First-principles data

| Crystal | Space group | Functional | Remark | Mean electron effective mass [m_e] |
|---|---|---|---|---|
| Al2PTaO8 | Cmmm | TASK | doubtful | 1.06 |
| Ba2LaO3F | P4/nmm | r2SCAN | - | 0.76 |
| BeZn3S4 | P-43m | N12 | - | 0.25 |
| BeAl2Se4 | I-4 | PBEsol | - | 0.39 |
| Ba3SiO5 | P-43m | r2SCAN | - | 0.43 |
| LaYTl2Te4 | P2/m | BEEF-vdW | doubtful | 0.86 |
| Cd4PbS3Te2 | R3m | PBEsol | doubtful: the gap is so narrow that the bands may be inverted | 0.13 |
| PbZn3S2Se2 | Pm | LDA | - | 0.44 |
| NaPt2Se3 | R-3m | r2SCAN+D3(BJ) | - | 0.29 |
| Mg4Ga2AsPN8 | Pm | PBEsol | - | 0.27 |
| Rb3WO3F3 | R3 | r2SCAN | - | 2.74 |
| BaInBi | P3m1 | LDA | - | 0.15 |
| Mg2CdHgTe4 | I-4 | GLLB-SC | - | 0.16 |
| CsPtO6I | P312 | WC | doubtful | 1.66 |
| KGaBr3 | C2/m | PBEsol | - | 0.74 |
| MgHg2WN4 | I-42m | r2SCAN | - | 0.37 |
| Ga3VO7 | R3m | PBEsol | doubtful | 4.97 |
| KSeBiS | Cm | LDA | - | 0.22 |
| CaSnO2 | Pmmn | PBEsol | - | 0.41 |
| HgCdZn2Te4 | P-4m2 | PBEsol | - | 0.04 |
| ZnGa2Se2S2 | C2 | r2SCAN | - | 0.19 |
| CsK3Au2Sb2 | Pm | TASK | - | 0.45 |
| CdTl2SiSe4 | I-42m | r2SCAN | - | 0.40 |
| Ge6S2Te3Se | Cm | EV93 | - | 0.17 |